Calculated properties

1. HfTaNb [#74], lattice fixed to that of HfTaW: DFT (PBEsol) near-Fermi-level density of states (DOS, window half-width ≈ 0.2 eV) 1.721 states/eV per atom, intraband plasma frequency ωp (isotropic average) 4.516 eV, product of resistivity and electron mean free path, averaged over directions 7.574 10⁻¹⁶ Ω m²
2. Ni2PdSn [#63], lattice fixed to that of Ni2AuSn: HSE06 hybrid DFT near-Fermi-level density of states (DOS, window half-width ≈ 0.2 eV) 0.410 states/eV per atom
3. V2FePd5 [#139], lattice fixed to that of Co2FePd5: HSEsol (remark: doubtful: the run may have ended in a false, metastable or unconverged electronic or spin state) near-Fermi-level density of states (DOS, window half-width ≈ 0.2 eV) 0.534 states/eV per atom, degree of spin polarisation around EF -16.60 %
4. Ni2TaAl3 [#65], lattice fixed to that of Ti2TaAl3: DFT (PBEsol) near-Fermi-level density of states (DOS, window half-width ≈ 0.2 eV) 0.622 states/eV per atom
5. Ti2PtPdCu2Al2 [#115]: SCAN near-Fermi-level density of states (DOS, window half-width ≈ 0.2 eV) 0.414 states/eV per atom
6. WMoGeSi3 [#8]: r2SCAN meta-GGA near-Fermi-level density of states (DOS, window half-width ≈ 0.2 eV) 0.075 states/eV per atom, intraband plasma frequency ωp (isotropic average) 2.488 eV, product of resistivity and electron mean free path, averaged over directions 54.55 10⁻¹⁶ Ω m²
7. PtZn2Ge [#194]: DFT (PBEsol) near-Fermi-level density of states (DOS, window half-width ≈ 0.2 eV) 0.168 states/eV per atom, GH 29.83 GPa, VRH Young's modulus 83.23 GPa, elastic stiffness coefficient c11 198.0 GPa, elastic stiffness coefficient c12 166.8 GPa, elastic stiffness coefficient c13 54.42 GPa
8. BaAg2Sn2 [#139], -0.75% equibiaxial strain in (100): DFT (PBEsol) near-Fermi-level density of states (DOS, window half-width ≈ 0.2 eV) 0.364 states/eV per atom, strain energy 1.114 meV/atom, average in-plane stress (tensile positive) -0.921 GPa
9. Al5PN2Sb2 [Imm2]: r2SCAN meta-GGA near-Fermi-level density of states (DOS, window half-width ≈ 0.2 eV) 0.273 states/eV per atom
10. Zr2Se [#194], +0.5% equibiaxial strain in (11-20): HSE06 hybrid DFT near-Fermi-level density of states (DOS, window half-width ≈ 0.2 eV) 0.418 states/eV per atom, strain energy 0.611 meV/atom, average in-plane stress (tensile positive) 1.022 GPa
11. MoZn2 [R-3m], on the lattice of MoPd2: DFT-LDA near-Fermi-level density of states (DOS, window half-width ≈ 0.2 eV) 0.549 states/eV per atom, ⟨vF⟩ 5.097 10⁵ m/s
12. La3AuGa2 [#123]: HSE06 hybrid DFT (remark: doubtful) near-Fermi-level density of states (DOS, window half-width ≈ 0.2 eV) 0.696 states/eV per atom